Simulation summary

## Cu at the coincidence-site interface joining Ru(0001) to TiN(001), most stable site, one solute atom per 1.01 nm², matched at 16:11 surface cells, rotated by 4.3°, TiN strained by 3.1% and -0.2%
r²SCAN results
remark: an idealized interface, with no sites tried inside the TiN
distance between the copper solute and its closest titanium neighbor: 2.48 Å
distance between the copper solute and its closest ruthenium neighbor: 2.49 Å
distance between the copper solute and its closest nitrogen neighbor: 3.21 Å
Bader charge of the Cu solute: -0.18 e
m_Hirshfeld of the Cu solute: 0.00 Bohr magnetons
atomic volume of the Cu solute (Voronoi): 13.3 Å^3